Calculated properties

With r2SCAN, we obtain for TaTi₃C₄ [Cmmm] (remark: without LO-TO splitting) a highest phonon wavenumber at q = 0 (without LO–TO splitting) of 774 cm⁻¹. Calculations on InMn₂CuSe₄ [I-42m] with r2SCAN+rVV10 and HSE06 yield an elastic stiffness constant C11 of 72.8 GPa, an elastic stiffness constant C12 of 51.4 GPa, an elastic stiffness constant C13 of 52.3 GPa, an elastic stiffness constant C33 of 75.1 GPa, an elastic stiffness constant C44 of 24.8 GPa and an elastic stiffness constant C66 of 25.4 GPa.